Computed values

## amorphous oxide of In and Ga in the atomic ratio 2:1, O atom (bonded to 3 In and 1 Ga at 1.89 to 2.49 Å), defect-free, quenched sample 7
r2SCAN meta-GGA results
remark: such values missed their lab check; a learned potential made the glass
¹⁷O C_Q: -4.19 MHz
electric-field-gradient (EFG) asymmetry η: 0.21

## amorphous oxide of Ga and Zn in the atomic ratio 5:1, O atom (bonded to 2 Ga and 1 Zn; 3.29 Å from the defect) at an O vacancy with one H 2.4 Å away (charge -1; as H on metal; the missing O was bonded to 2 Ga and 1 Zn; the metals nearest to the vacant site are Ga at 1.5 Å, Zn at 1.7 Å, Ga at 2.1 Å, Ga at 2.6 Å and Ga at 2.9 Å)
HSE06 on r2SCAN geometries results
remark: such values missed their lab check; a learned potential made the glass; metals trap two of the electrons
¹⁷O C_Q: 5.86 MHz

## amorphous In-Zn oxide (In:Zn = 2:1), O atom (bonded to 2 In and 1 Zn at 1.95 to 2.09 Å), defect-free, quenched sample 5
r2SCAN meta-GGA results
remark: such values missed their lab check; a learned potential made the glass
¹⁷O C_Q: 5.01 MHz
electric-field-gradient (EFG) asymmetry η: 0.52

## amorphous In-Ga-Zn oxide (In:Ga:Zn = 1:4:1), O atom (bonded to 3 Ga; 2.68 Å from the defect) (the lower in coupling of 2 such) at an O vacancy holding one H (charge +1; as H on metal; the missing O was bonded to 1 In and 2 Ga; nearest metals Ga at 1.8 Å, Ga at 1.9 Å, In at 2.4 Å, Ga at 3.2 Å and Ga at 3.5 Å)
LAK on r2SCAN geometries results
remark: such values missed their lab check; a learned potential made the glass
¹⁷O C_Q: 5.65 MHz

## amorphous oxide of Ga and Zn in the atomic ratio 2:1, O atom (bonded to 2 Ga and 1 Zn; 3.85 Å from the defect) at an O vacancy (charge +2; the missing O was bonded to 2 Ga and 1 Zn; nearest metals Ga at 1.9 Å, Ga at 2.2 Å, Zn at 2.5 Å, Ga at 3.4 Å and Ga at 3.5 Å)
HSE06 on r2SCAN geometries results
remark: such values missed their lab check; a learned potential made the glass
¹⁷O C_Q: 5.35 MHz

## amorphous In-Ga-Zn-O (In:Ga:Zn = 2:3:1), O atom (bonded to 2 Ga and 1 Zn; 3.28 Å from the defect) at an O vacancy (charge +2; the missing O was bonded to 3 In and 1 Ga; nearest metals In at 2.4 Å, In at 2.4 Å, In at 2.5 Å, Ga at 2.6 Å and Ga at 2.6 Å)
LAK on r2SCAN geometries results
remark: such values missed their lab check; a learned potential made the glass; includes a lasting rearrangement of the glass
¹⁷O C_Q: 5.01 MHz

## InGaZnO4 in a low-density amorphous state at 4.75 g/cm³, O atom (bonded to 1 In, 1 Ga and 1 Zn; 2.98 Å from the defect) at an O vacancy (charge +2; the missing O was bonded to 2 In and 1 Ga; nearest metals Ga at 2.1 Å, In at 2.3 Å, In at 3.2 Å, In at 3.2 Å and Zn at 4.0 Å)
HSE06 on r2SCAN geometries results
remark: such values missed their lab check; a learned potential made the glass; includes a lasting rearrangement of the glass
¹⁷O C_Q: 5.87 MHz

## amorphous oxide of In and Zn in the atomic ratio 1:5, O atom (bonded to 1 In and 3 Zn; 2.91 Å from the defect) at interstitial H (charge +1; as a hydroxyl; nearest metals Zn at 2.4 Å, Zn at 2.5 Å, Zn at 2.5 Å, Zn at 2.6 Å and In at 2.7 Å)
LAK on r2SCAN geometries results
remark: such values missed their lab check; a learned potential made the glass
¹⁷O C_Q: -1.76 MHz

## amorphous In-Ga-Zn oxide (In:Ga:Zn = 3:1:1), O atom (bonded to 3 In and 1 Ga; 2.94 Å from the defect) at interstitial H (charge -1; as H on metal; nearest metals Zn at 1.6 Å, In at 1.9 Å, In at 3.0 Å, In at 3.4 Å and In at 3.5 Å)
HSE06 on r2SCAN geometries results
remark: such values missed their lab check; a learned potential made the glass; usually not the lowest form at this charge
¹⁷O C_Q: -1.64 MHz

## amorphous In-Ga-Zn oxide (In:Ga:Zn = 1:3:2), O atom (bonded to 1 In and 3 Zn; to 1 In and 2 Zn without the defect; 3.81 Å from the defect) at interstitial H (charge -1; as a hydroxyl; nearest metals Zn at 2.4 Å, Zn at 2.4 Å, Zn at 2.4 Å, Ga at 2.6 Å and In at 2.7 Å)
r2SCAN meta-GGA results
remark: such values missed their lab check; a learned potential made the glass; metals trap two of the electrons, and in HSE06 such forms are almost never as stable as charge +1; includes a lasting rearrangement of the glass
¹⁷O C_Q: -2.96 MHz
electric-field-gradient (EFG) asymmetry η: 0.82

## amorphous In-Ga-Zn oxide (In:Ga:Zn = 3:2:1), O atom (bonded to 3 In and 1 Ga at 1.92 to 2.43 Å), defect-free, quenched sample 7
HSE06 on r2SCAN geometries results
remark: such values missed their lab check; a learned potential made the glass
¹⁷O C_Q: -3.13 MHz

## amorphous In-Ga-Zn oxide (In:Ga:Zn = 2:1:2), O atom (bonded to 4 In; 3.75 Å from the defect) at an O vacancy (charge +2; the missing O was bonded to 1 In, 1 Ga and 1 Zn; nearest metals Zn at 2.7 Å, Zn at 2.7 Å, Ga at 2.8 Å, In at 3.1 Å and Ga at 3.6 Å)
r2SCAN meta-GGA results
remark: such values missed their lab check; a learned potential made the glass; includes a lasting rearrangement of the glass
¹⁷O C_Q: -3.38 MHz
electric-field-gradient (EFG) asymmetry η: 0.69